Calculated properties

Task: estimate the r2SCAN+rVV10 result for a free-standing (100) film of 8 cation layers cut from tetragonal (P42/nmc) Hf0.5Zr0.5O2 (indexed on a 3.6 × 3.6 × 5.2 Å cell, Hf and Zr in alternate planes, with 3 × (O replaced by 2 F) on each face per 37 Å² cell) (remark: not checked against measurements; it may have no barrier to the lower form; only metastable).
Answer: surface stress component parallel to the 5.18 Å lattice vector (positive = tensile) -0.93 N/m, tension-positive surface stress at right angles to the cell's 5.18 Å side -0.72 N/m and absolute value of the shear surface stress τ_xy with x parallel to the 5.18 Å lattice vector 0.01 N/m

Task: estimate the r2SCAN+rVV10 result for a freestanding (100)-oriented monoclinic HfO2 (P21/c) thin film with a thickness of 6 cation layers (surface cell: 1 × 2, adsorbates: none) (remark: not checked against measurements).
Answer: surface stress component parallel to the 5.18 Å lattice vector (positive = tensile) 0.77 N/m, tension-positive surface stress at right angles to the cell's 5.18 Å side -0.31 N/m and absolute value of the shear surface stress τ_xy with x parallel to the 5.18 Å lattice vector 0.01 N/m